First-principles data

We ran DFT-HSE06 on δ-AuSn ([1-100] axis strained uniaxially by +1%) and found that its calculated band gap is 0.00 eV. Measurements on unstrained AuSn (B8_1, P63/mmc) find a band gap of 0 eV (a metal, no gap).
When Cs2Rb2Au2AsP [Pm] is calculated with DFT-HSE06, the calculated band gap is 1.64 eV.
We ran DFT-HSE06 on ZnSiO$_3$ [No. 38] and found that its calculated band gap is 4.86 eV.
When Mg6TiO8 [Fm-3m] (+1.5% uniaxial strain along [001], other dimensions held) is calculated with DFT-PBEsol, the calculated band gap is 3.59 eV.
We ran DD-PBE0 on Si$_3$CO$_8$ [No. 1] and found that its calculated band gap is 10.88 eV.
We ran HSEsol+SOC on ordered Ba$_{0.5}$Ca$_{0.5}$As [No. 187] (uniaxially strained by +2% along [1-100], zero transverse strain) and found that its calculated band gap is 0.43 eV.
We ran GFN1-xTB (tight binding) on CSi$_3$ [No. 187] ((0001)-plane biaxial strain: +2.25%) and found that its calculated band gap is 0.00 eV.
We ran r²SCAN+rVV10 on CaNi$_2$Ga intermetallic [No. 194] and found that its calculated band gap is 0.00 eV.
When In2Ga2As3Sb [P3m1] (+0.5% biaxial strain in the (0001) plane) is calculated with SCAN, the calculated band gap is 0.00 eV.
When lutetium lead oxide (Lu$_2$Pb$_2$O$_7$) [No. 227] is calculated with DFT-r2SCAN, the calculated band gap is 1.39 eV.
When strontium titanium ruthenium oxide (Sr$_2$TiRuO$_6$) [No. 87] (under 20 GPa pressure) is calculated with DFT-r2SCAN, the calculated band gap is 0.00 eV.
We ran HSE06+D3(BJ) on hafnium platinum selenide (Hf$_2$PtSe$_6$) [No. 164] (in the unit cell of Hf$_2$PtS$_6$) and found that its calculated band gap is 0.00 eV.